DFT results

We ran DFT (PBEsol) on the band of the bend of OH bonded to two Al and Hf (mixed with the bend of OH bonded to two Al; the higher in wavenumber of 2 such; one mode per cell) at the reacting site before the step O-H* + (O)2HfCl2* → (O)3HfCl* + HCl (earlier: HfCl4 binds at O-H and loses Cl as HCl, then the grafted group loses Cl as HCl to another O-H) on OH-terminated α-Al2O3(0001) with 15.3 bridging OH nm⁻² (1.4 nm² per periodic cell) (remark: not checked against measurements; rough, from few k-points) and found that its IR intensity per cell summed over both in-plane directions is 280 km/mol.
We ran DFT (PBEsol) on the band of the Si-O stretch of OH bonded to Si (mixed with the motion of the slab's own bonds; 4 modes per cell) at the reacting site before the step O-H* + SiH3(NiPr2) → O-SiH3* + HNiPr2 on amorphous SiO2 with 4.1 OH per nm² (1.5 nm² cell) (remark: not checked against measurements; one small patch, and a learned potential made the glass; rough, from few k-points) and found that its IR intensity per cell summed over both in-plane directions is 410 km/mol.
We ran rev-vdW-DF2 on the band of the symmetric N-H stretch of weakly hydrogen-bonded NH2 bonded to Hf and Si (one mode per cell) at the reacting site after the step N-Hf(NH2)(NEtMe)2* + NH3 → N-Hf(NH2)2(NEtMe)* + HNEtMe (earlier: Hf(NEtMe)4 binds at N-H and loses NEtMe as HNEtMe, then NH3 replaces the grafted group's NEtMe with NH2, releasing HNEtMe) on β-phase Si3N4 (0001) surface with areal densities of 6.0 NH2/nm² and 6.0 NH/nm² (1.5 nm² per periodic cell) (remark: not checked against measurements; the product may have lower forms) and found that its integrated IR absorption intensity per cell, polarised along the surface normal is 0.1 km/mol.
When the band of the symmetric C-H stretch of CH3 bonded to Ge (one mode per cell) at the reacting site before the step CH3* + H* → CH4(g) (at two bonded surface atoms (Ge-CH3 and Ge-H)) on otherwise H-covered Si(110) (1.3 nm² cell) is calculated with rev-vdW-DF2 (remark: not checked against measurements), the integrated IR absorption intensity per cell, polarised along the surface normal is 3.2 km/mol.
When the band of the antisymmetric deformation of CH3 bonded to Si (mixed with the antisymmetric deformation of CH3 bonded to Ru and Si; 2 modes per cell) at the reacting site before the step Cl* + SiMe3* → SiMe3Cl (earlier: SiMe3Cl dissociates at its bond to Cl) on bare Ru(0001) (1.0 nm² cell) is calculated with rev-vdW-DF2 (remark: not checked against measurements), the integrated IR absorption intensity per cell, polarised along the surface normal is 0.4 km/mol.
We ran r2SCAN+rVV10 on the band of the Ga-O stretch of OH bonded to Ga (the higher in wavenumber of 2 such; one mode per cell) at the reacting site before the step O-H* + AlMe3 → O-AlMe2* + CH4 on amorphous InGaZnO4 with 6.9 OH per nm² (1.2 nm² cell) (remark: not checked against measurements; one small patch, and a learned potential made the glass) and found that its integrated IR absorption intensity per cell, polarised along the surface normal is 25 km/mol.